DFT results

Crystal & Space group & Theory & Elastic stiffness constant C$_{44}$ [GPa] & Poisson's ratio ν$_H$ in the Hill approximation & Polycrystalline P-wave velocity [km s⁻¹] & Transverse sound velocity v$_t$ of the polycrystalline aggregate [km s⁻¹] & Debye temperature from elastic wave velocities [K] \\
\hline
MgCaTe2 & P4/mmm & PET-OMat-S (machine-learned potential) & 20.40 & 0.246 & 4.126 & 2.394 & 254.6 \\